Calculated properties

r2SCAN gives LiPN2 (Pna21) a bulk modulus of 142 GPa.
r2SCAN predicts that B4AsP3 (I-42m) has a bulk modulus of 162 GPa.
r2SCAN predicts that ZnIn2Ga2O7 (P63mc) has a bulk modulus of 187 GPa.
r2SCAN predicts that tetragonal lithium metaborate has a bulk modulus of 172 GPa.
r2SCAN predicts that HfTiGa3Sb (Cmcm) has a bulk modulus of 109 GPa.
r2SCAN predicts that ZnSc2Al2O7 (R3m) has a bulk modulus of 200 GPa.
r2SCAN gives CoPS (P213) a bulk modulus of 159 GPa.
r2SCAN predicts that TaON (I41md) has a bulk modulus of 222 GPa.
r2SCAN predicts that ScBe3AlC3 (R3m) has a bulk modulus of 187 GPa.
r2SCAN predicts that Be4P6N12S (Cm) has a bulk modulus of 151 GPa.
r2SCAN+rVV10 predicts that scheelite-type hafnium germanate has a bulk modulus of 244 GPa. Measurements on it find a bulk modulus of 242 GPa.
r2SCAN gives DyIrSi3 (I4mm) a bulk modulus of 141 GPa.
r2SCAN predicts that indium(I) bromide (InBr) (Fm-3m) has a bulk modulus of 19 GPa.
r2SCAN gives RuB2S3 (P6322) a bulk modulus of 153 GPa.
r2SCAN predicts that wolframite-type gallium tantalate has a bulk modulus of 224 GPa.
r2SCAN predicts that parascandolaite (potassium magnesium trifluoride) has a bulk modulus of 78 GPa. As measured, it has a bulk modulus of 75 GPa (cubic perovskite, adiabatic).